{"formula": "Si(100)-p(2×2) (clean, buckled dimers)", "case": "band of the antisymmetric C-H stretch of CH3 bonded to N (mixed with the C-H stretch of CH3 bonded to N; the lower in wavenumber of 2 such; 2 modes per cell) at the reacting site after the step HfCp(NMe2)3 → Hf(C5H5)(NMe2)2* + NMe2*, 1.2 nm² cell", "xc": "GGA-PBEsol", "remark": "not checked against measurements; the product may have lower forms; rough, from few k-points", "infrared intensity per cell, sum of the two in-plane polarizations [km/mol]": 55}
{"formula": "dried a-SiO2 surface (strained, exposed Si, 1.4 free OH nm⁻²)", "case": "band of the symmetric Si-C stretch of CH3 bonded to Si (mixed with the motion of the slab's own bonds; symmetric Si-O stretch of O bonded to two Si; one mode per cell) at the reacting site after the step O-H* + SiMe3(NMe2) → O-SiMe3* + HNMe2, 1.5 nm² cell", "xc": "rev-vdW-DF2", "remark": "not checked against measurements; one small patch, and a learned potential made the glass; the product may have lower forms; less sure, as it couples to atoms that were held", "per-cell infrared absorption intensity for light polarized normal to the surface [km/mol]": 0.0}
{"formula": "β-Si3N4(0001) with 6.0 NH2 and 6.0 NH per nm²", "case": "band of the rock of NH2 bonded to Si (4 modes per cell) at the reacting site before the step N-H* + SiMe3(NMe2) → N-SiMe2(NMe2)* + CH4, 1.5 nm² cell", "xc": "GGA-PBEsol", "remark": "not checked against measurements; rough, from few k-points", "infrared intensity per cell, sum of the two in-plane polarizations [km/mol]": 580}